Calculated properties

r2SCAN+rVV10 run on Cs2OsCl5F [I4mm] finished: nearest-neighbour Os–F distance = 1.92 Å, nearest-neighbour Os–Cl distance = 2.30 Å, nearest-neighbour Cs–Cl distance = 3.54 Å